DFT results

| Formula | Symmetry | Functional | Result |
|---|---|---|---|
| Ga5CuRh6 | Cmmm | DFT (r2SCAN) | electronic density of states at the Fermi level N(EF) 0.24 per eV per atom |
| LaAc3S6 | R-3 | r²SCAN+rVV10 | theoretical VBM–CBM gap 3.45 eV |
| UNa3Ge2Te6 | C2/m | r²SCAN+rVV10 | minimum U–Te interatomic distance 2.99 angstrom; minimum Ge–Te interatomic distance 3.00 angstrom; minimum Na–Te interatomic distance 3.21 angstrom |
| SnS2 | R-3m | r²SCAN + spin-orbit coupling | magnitude of the valence-band spin splitting 0.00 meV; spin-splitting parameter α of the valence band 0.00 eV Å; conduction-electron spin splitting 0.00 meV; linear spin-splitting coefficient of the conduction band 0.00 eV Å |
| HoNdNa2O4 | I-4m2 | DFT (r2SCAN) | minimum Ho–O interatomic distance 2.25 angstrom; minimum Na–O interatomic distance 2.34 angstrom; minimum Nd–O interatomic distance 2.36 angstrom |
| Zn2PbCs3F9 | P-3m1 | DFT (r2SCAN) | average partial charge on cesium by Bader partitioning 0.91 e; average partial charge on lead by Bader partitioning 1.58 e; average partial charge on zinc by Bader partitioning 1.51 e; average partial charge on fluorine by Bader partitioning -0.81 e |
| NbCuIn2 | P4/mmm | DFT (r2SCAN) | cell volume per atom 18.0 Å^3/atom |
| InCuNiMg | F-43m | DFT (r2SCAN) | minimum Mg–Cu interatomic distance 2.69 angstrom; minimum Mg–Ni interatomic distance 2.69 angstrom; minimum Ni–In interatomic distance 2.69 angstrom |